Computed values

When Au3Cu4 (space group Imm2, No. 44) (biaxially strained by +2% in the (001) plane) is calculated with DFT (PBEsol) (remark: doubtful), the mean in-plane stress, positive in tension is 2.500 GPa.

We ran DFT (PBE) on TiPtSi (space group Pnma) and found that its shear modulus (Hill average) is 96.40 GPa and its Young's modulus (Hill average) is 247.1 GPa.

When AlBP2 (space group P3m1, No. 156) is calculated with DFT-LDA, the formation energy is -0.24 eV/atom.

We ran PBE+D3 on wurtzite BeSe (space group P63mc) and found that its calculated band gap is 4.11 eV. Experimentally, BeSe (adamantine, F-43m) has a band gap of 4.3 eV (300 K).

We ran PBE+D3(BJ) on NbS2 (niobium(IV) sulfide) (space group P-3m1, No. 164) and found that its bulk modulus is 53 GPa. As measured, NbS2 (phase not stated) has a bulk modulus of 57 GPa.

When Cd3SSeTe (space group P3m1, No. 156) is calculated with r2SCAN meta-GGA, the formation energy is -0.67 eV/atom.

When MgCd2Zn3Se6 (space group P31m) (-1.2% uniaxial strain along [1-100]) is calculated with HSE06@PBE, the calculated smallest direct gap is 2.142 eV.

When TaRuIrCo (space group Pmmm) (+0.8% uniaxial strain along [100]) is calculated with MS2, the density of states within about 0.2 eV of the Fermi level is 0.733 states/eV per atom and the mean Fermi velocity is 4.085 10⁵ m/s.